Computed values

* Co₇ZnB₄ [Cmmm, No. 65]: r²SCAN+DMFT at 600 K with a fixed double counting resistivity's change with a tenth of the assumed scattering rate 43 %, paramagnet's electronic thermal conductivity at 600 K by DMFT 16.7 W/(m K)